Formula & Case & Method & Remark & Zinc-67 isotropic hyperfine constant [MHz] & Smallest-magnitude principal component of the zinc-67 hyperfine interaction [MHz] & ⁶⁷Zn HFC tensor principal value of intermediate magnitude [MHz] & ⁶⁷Zn HFC tensor principal value of greatest magnitude [MHz] \\
\hline
underdense amorphous InGaZnO₄ of density 4.75 g/cm³ & Zn atom (neighbours O at 1.96, 1.97, 2.02 and 2.11 Å; nearest metal Zn at 2.99 Å; 4.05 Å from the defect) at an O vacancy (charge +1; the missing O was bonded to 1 In, 1 Ga and 1 Zn; nearest metals In at 1.8 Å, Zn at 2.0 Å, Ga at 2.8 Å, In at 3.6 Å and Zn at 4.0 Å) & r2SCAN meta-GGA & not checked against measurements; a learned potential made the glass; the isotropic part lacks core polarization; this form is never the stable one in HSE06 & -5.6 & -5.3 & -5.5 & -5.9 \\